Simulation summary

Formula	Space group	Theory	Result
cubic Na3Li3Nb2F12	Ia-3d	DFT-HSE06	computed minimum direct band gap 2.26 eV
Y12Si24N43	Cmm2	DFT-HSE06	computed bandgap energy 1.40 eV